Relaxed structures from a DFT study of these cases:
- bulk tetragonal (P4mm) PbTiO3; stress-free
- bulk cubic perovskite SrRuO3; stress-free
- bulk fcc Pt; stress-free
- a shorted capacitor of tetragonal (P4mm) PbTiO3 (001) on SrO-ended SrRuO3(001) and under Pt(001); 17 cation planes thick, ending in TiO2, cubic perovskite SrRuO3 and fcc Pt strained to fit the film, abrupt single-domain model

They can include metastable forms, forms that only their symmetry keeps from distorting, and reference structures, such as a clean host or a free molecule. Many lattices were held, and may come from another functional. Learned potentials proposed many of the starting structures, and made any amorphous part.

A periodic stack of film and electrode (36 O, 8 Pb, 10 Pt, 3 Ru, 4 Sr and 9 Ti atoms), relaxed in r2SCAN+rVV10 with its third lattice vector free:
70
Lattice="3.8785 0 0 0 3.8785 0 0 0 59.7077" pbc="T T T"
Ti 1.939 1.939 1.709
O 1.939 0 1.963
O 0 1.939 1.963
Pb 0 0 3.641
O 1.939 1.939 3.979
Ti 1.939 1.939 5.788
O 1.939 0 6.052
O 0 1.939 6.052
Pb 0 0 7.727
O 1.939 1.939 8.069
Ti 1.939 1.939 9.875
O 1.939 0 10.141
O 0 1.939 10.141
Pb 0 0 11.815
O 1.939 1.939 12.158
Ti 1.939 1.939 13.963
O 1.939 0 14.229
O 0 1.939 14.229
Pb 0 0 15.903
O 1.939 1.939 16.244
Ti 1.939 1.939 18.049
O 1.939 0 18.315
O 0 1.939 18.315
Pb 0 0 19.988
O 1.939 1.939 20.328
Ti 1.939 1.939 22.133
O 1.939 0 22.398
O 0 1.939 22.398
Pb 0 0 24.071
O 1.939 1.939 24.41
Ti 1.939 1.939 26.214
O 1.939 0 26.483
O 0 1.939 26.483
Pb 0 0 28.166
O 1.939 1.939 28.489
Ti 1.939 1.939 30.289
O 1.939 0 30.504
O 0 1.939 30.504
Pt 1.939 0 32.59
Pt 0 1.939 32.59
Pt 0 0 34.644
Pt 1.939 1.939 34.635
Pt 1.939 0 36.646
Pt 0 1.939 36.646
Pt 0 0 38.635
Pt 1.939 1.939 38.656
Pt 1.939 0 40.623
Pt 0 1.939 40.623
Sr 0 0 43.411
O 1.939 1.939 43.461
Ru 1.939 1.939 45.381
O 1.939 0 45.451
O 0 1.939 45.451
Sr 0 0 47.418
O 1.939 1.939 47.485
O 1.939 0 49.491
O 0 1.939 49.491
Ru 1.939 1.939 49.451
Sr 0 0 51.402
O 1.939 1.939 51.5
Ru 1.939 1.939 53.468
O 1.939 0 53.576
O 0 1.939 53.576
Sr 0 0 55.278
O 1.939 1.939 55.563
Ti 1.939 1.939 57.361
O 1.939 0 57.561
O 0 1.939 57.561
Pb 0 0 59.283
O 1.939 1.939 59.598

A periodic stack of film and electrode (36 O, 8 Pb, 10 Pt, 3 Ru, 4 Sr and 9 Ti atoms), relaxed in r2SCAN+rVV10 with its third lattice vector free:
70
Lattice="3.8785 0 0 0 3.8785 0 0 0 59.7329" pbc="T T T"
Pb 0 0 0.044
O 1.939 0 1.73
O 0 1.939 1.73
Ti 1.939 1.939 2.006
O 1.939 1.939 3.81
Pb 0 0 4.155
O 1.939 0 5.829
O 0 1.939 5.829
Ti 1.939 1.939 6.1
O 1.939 1.939 7.904
Pb 0 0 8.249
O 1.939 0 9.921
O 0 1.939 9.921
Ti 1.939 1.939 10.191
O 1.939 1.939 11.995
Pb 0 0 12.339
O 1.939 0 14.01
O 0 1.939 14.01
Ti 1.939 1.939 14.28
O 1.939 1.939 16.083
Pb 0 0 16.427
O 1.939 0 18.096
O 0 1.939 18.096
Ti 1.939 1.939 18.365
O 1.939 1.939 20.169
Pb 0 0 20.51
O 1.939 0 22.177
O 0 1.939 22.177
Ti 1.939 1.939 22.441
O 1.939 1.939 24.249
Pb 0 0 24.576
O 1.939 0 26.249
O 0 1.939 26.249
Ti 1.939 1.939 26.495
O 1.939 1.939 28.315
Pb 0 0 28.614
O 1.939 0 30.336
O 0 1.939 30.336
Ti 1.939 1.939 30.527
O 1.939 1.939 32.326
Sr 0 0 32.602
O 1.939 0 34.307
O 0 1.939 34.307
Ru 1.939 1.939 34.411
O 1.939 1.939 36.382
Sr 0 0 36.477
O 1.939 0 38.392
O 0 1.939 38.392
Ru 1.939 1.939 38.434
O 1.939 1.939 40.399
Sr 0 0 40.466
O 1.939 0 42.435
O 0 1.939 42.435
Ru 1.939 1.939 42.506
O 1.939 1.939 44.427
Sr 0 0 44.484
Pt 1.939 0 47.286
Pt 0 1.939 47.286
Pt 0 0 49.275
Pt 1.939 1.939 49.255
Pt 1.939 0 51.267
Pt 0 1.939 51.267
Pt 0 0 53.275
Pt 1.939 1.939 53.283
Pt 1.939 0 55.333
Pt 0 1.939 55.333
O 1.939 0 57.421
O 0 1.939 57.421
Ti 1.939 1.939 57.645
O 1.939 1.939 59.446
